SrIn2As2 (space group P63/mmc) by revPBE => formation energy -0.59 eV per atom
ErAG garnet by GGA-PBEsol => formation energy -3.37 eV per atom
ZrSe3 (space group P21/m) by LAK => formation energy -1.17 eV per atom
NaBa2Cu3S5 (space group C2/m) by rVV10 => formation energy -1.07 eV per atom